dissociation of adsorbed Al(C2H5)F2 into adsorbed Al(C2H5)F and F on the Al/Ru-terminated RuAl(110) surface | r2SCAN+rVV10//rev-vdW-DF2 (remark: the same calculation in rev-vdW-DF2 missed its lab check; the slab's lower magnetic state isn't used; the top lies below the separated reactants or products) | activation barrier from the adsorbed reactant 0.47 eV | energy of the transition state relative to the gas-phase reactant -1.72 eV
the reaction SiHCl3* → SiHCl2* + Cl* on Co/Si-terminated CoSi(100) precovered with 1.3 iPr-amd per nm², 1.56 nm² cell, iPr-amd: N,N'-diisopropylacetamidinate | rev-vdW-DF2 (remark: this method missed its lab check on clean surfaces' barriers; any barrier to entering the layer is left out; the saddle is mainly another motion than the bond's breaking) | energy of the transition state relative to the gas-phase reactant -0.34 eV
alpha-alumina (R-3c, rhombohedral), Ni at an interstitial site (Ni_i), charge -1, spin 1/2, about C1 symmetry, nucleus: Ni with 3 O at 1.97 to 2.22 Å and 4 Al at 2.18 to 2.28 Å, part of the defect and with the most spin | PBEsol on HSE06 geometries (remark: this charge is never the stable one) | net spin on the atom (in its Voronoi cell) 0.200 electrons
free-standing (001) slab of antipolar orthorhombic (Pbca) Hf0.5Zr0.5O2 with 6 cation layers, indexed on a 10.0 × 5.2 × 5.1 Å cell, Hf and Zr in alternate planes, bare, 1 Sr for Hf and 1 O vacancy per 53 Å² cell, dopants in the second cation layer | r2SCAN on r2SCAN+rVV10 geometries (remark: the same calculation in r2SCAN+rVV10 missed its lab check; includes a lasting rearrangement of the host; the doped film is only metastable with the dopants in the middle; includes a rearrangement of a face with the dopants in the middle) | segregation energy from the film's middle (negative if favorable) -1.275 eV per Sr
zinc-blende gallium phosphide (F-43m, cubic), Au substituting for Ga (Au_Ga), charge -2, atom: P with 3 Ga at 2.31 Å and 1 Au at 2.39 Å, 2.4 Å from the defect | r2SCAN ΔSCF (remark: such values missed their lab check, which had only other elements; one k-point can split like atoms by about 0.3 eV) | core-level P 2p binding-energy shift (relative to the perfect crystal) -0.96 eV | initial-state part of the P 2p shift (relative to the perfect crystal) -0.94 eV | final-state (screening) part of the P 2p shift (relative to the perfect crystal) -0.02 eV
oxygen interstitial close to the amorphous HfO2/amorphous In3GaZn2O8 interface, distance to interface 1 = 5.1 Å, in a-HfO2, local coordination 3 Hf + 1 O at q = +2, 3 Hf at q = -2 | DFT-HSE06 (remark: one site in one model; one charge is only metastable; the glass itself may hold the carrier; the defect moves or rebonds away from this site; a charge may be bound only by the small cell; this method missed its lab check; includes rebonding) | vertical level above valence band of amorphous In3GaZn2O8 (charge +1 to 0) 1.15 eV | relaxation energy after the vertical transition (charge +1 to 0) 1.51 eV | mass-weighted displacement ΔQ between the charge states (+1/0) 5.3 amu^½ Å
TMS-functionalized α-cristobalite SiO2(101) with 2.4 O-TMS and 2.4 OH per nm², C atom (in a molecule with no bond to the surface; bonded to H and 2 C; one of 3 alike) of intact adsorbed pyridine, adsorbed at a surface density of 0.61 × 10¹⁴ per cm² | PBEsol ΔSCF on r2SCAN+rVV10 geometries (remark: not checked against measurements; one of several forms of this termination) | core-level C 1s binding-energy shift (relative to C bonded to H and 2 C in gaseous pyridine, a mean over 3 such atoms) -0.37 eV
HfZrO4 (HZO) (Pc, monoclinic), Mn substituting for Hf (Mn_Hf), polar orthorhombic phase, Hf and Zr in alternate (001) planes, charge 0, spin 3/2, about C1 symmetry, nucleus: O with 1 Mn at 1.92 Å, 1 Hf at 2.23 Å and 1 Zr at 2.24 Å, 1.92 Å from the atom with the most spin | r2SCAN on HSE06 geometries | quadrupole coupling eQVzz/h of ¹⁷O -4.96 MHz | net spin on the atom (in its Voronoi cell) 0.034 electrons
gaseous AsCl2(OtBu), name: (tert-butoxy)dichloroarsine | binary-encounter-Bethe (BEB) theory on Hartree-Fock orbitals with an ωB97M-V threshold (remark: this method missed its lab check) | peak total electron-impact ionization cross section 20.6 Å²
hexagonal lanthanum oxide (P-3m1, trigonal), complex formed by Al substituting for La and an O vacancy (Al_La–V_O), charge -1, spin 1/2, on the O site with 4 La at a mean 2.39 Å, about Cs symmetry, nucleus: La with 7 O at 2.37 to 2.81 Å, 3.91 Å from the atom with the most spin | DFT-HSE06 (remark: hardly checked against measurements for such a metal; the orbital term is left out, and may be large; the isotropic part lacks core polarization) | isotropic ¹³⁹La hyperfine coupling a -7.77 MHz | axial ¹³⁹La hyperfine coupling b (A∥ = a + 2b) 2.53 MHz
V2AlC (vanadium aluminum carbide) (P6_3/mmc, hexagonal), Cl at an interstitial site (Cl_i), energetically preferred site, Cl with 3 Al and 2 V neighbors | DFT-r2SCAN | Bader charge of Cl -1.37 e | Bader volume of Cl 17.6 Å³
*CH3CH(CH3)NCHCHNC(CH3)CH3 → *CH3CH(CH3)NCHCNC(CH3)CH3 + *H over Ni(111) | harmonic transition-state theory on r2SCAN+rVV10//rev-vdW-DF2 (remark: the same calculation in rev-vdW-DF2 missed its lab check on barriers) | log10 of the forward rate constant in s⁻¹ (200 °C) 9.9 | log10 of the forward rate constant in s⁻¹ (300 °C) 10.6 | log10 of the forward rate constant in s⁻¹ (400 °C) 11.0 | log10 of the backward rate constant in s⁻¹ (300 °C, per site at unit coverages) 7.5
wurtzite GaN (P63mc), Cd on Ga's site next to Cd on Ga's site, in its lowest form at each charge | DD-r2SCAN (remark: not checked against measurements) | lowest principal value of the elastic dipole (positive if it expands the crystal) (charge 0) 19.5 eV | middle principal value of the elastic dipole (positive if it expands the crystal) (charge 0) 19.9 eV | highest principal value of the elastic dipole (positive if it expands the crystal) (charge 0) 26.2 eV
cubic scandium oxide (Ia-3, cubic), complex formed by N substituting for O and Zr substituting for Sc (N_O–Zr_Sc), charge -2, on the Sc site with 6 O at 2.08 to 2.16 Å, atom: N with 3 Sc at 2.07 to 2.10 Å and 1 Zr at 2.10 Å, part of the defect | DFT-r2SCAN | Bader charge of N (ground state) -1.73 e
shorted MIM capacitor with a wurtzite Al0.67Sc0.33N(0001) dielectric and Mo(110) electrodes, 8 cation planes thick, ordered alloy with zigzag chains of the rarer cation, bcc Mo strained to fit the film, abrupt single-domain model, with Nb in place of the metal of the electrode's first plane at its top interface | TASK on r2SCAN+rVV10 geometries (remark: not checked against measurements) | difference between the polarities in the two interfaces' mean electron barrier (polarized up minus down) 0.17 eV
Mo (molybdenum) (Im-3m, cubic), S atom adsorption on the (110) surface, step-site S bonded to 2 edge Mo, non-reconstructed (5 4 -1) slab, steps ∥ [1-11], 11.5 Å terraces, 8.1 Å of step per adsorbate | DFT-PBEsol (remark: not checked against measurements; on a coarse k-mesh; may be a saddle) | energy above its best site at the step 0.37 eV